## Ba2S in P4/nmm
r2SCAN+rVV10 results
elastic constant (C11): 46.0 GPa
elastic constant (C12): 20.2 GPa
elastic constant (C13): 10.2 GPa
elastic constant (C33): 33.5 GPa
elastic constant (C44): 12.1 GPa
elastic constant (C66): 21.2 GPa

## B1 Ni2 Rh4 Zr2 in I4/mmm
r2SCAN results
interband ε2 (0.5 eV): 26
interband ε2 (0.75 eV): 19
interband ε2 (1 eV): 14
interband ε2 (1.25 eV): 23
interband ε2 (1.5 eV): 33
interband ε2 (2 eV): 27

## gillespite-type SrCrSi₄O₁₀
r2SCAN+U results
quadrupole coupling size (Cr): 24.0 MHz
highest NQR line (Cr): 12.0 MHz
field gradient Vzz (Si): -3.07 ×10²¹ V/m²
field gradient's asymmetry (Si): 0.28

## Mn1 Se1 in Amm2
r2SCAN results
distance to the next valence band of its spin: 0.33 eV

## La2 Sn1 Zn1 in P4/mmm
r2SCAN results
resistivity times mean free path along worst axis: 25.2 ×10⁻¹⁶ Ω m²

## Pd2 Pt9 Ti1 in P4/mmm
r2SCAN results
reflectance (450 nm): 65 %
reflectance (550 nm): 71 %
reflectance (633 nm): 73 %
reflectance (650 nm): 73 %

## V4Ga2CN in P-3m1
r2SCAN results
colour CIELAB (L*): 77
colour CIELAB (a*): -2
colour CIELAB (b*): 2
colour CIELAB (C*): 3

## Co3 O20 P6 in C222₁
r2SCAN+U results
effective density of valence states at 300 K: 1.2e+20 per cm³
distance to the next valence band of its spin: 0.00 eV
distance to the valence top of the other spin: 0.09 eV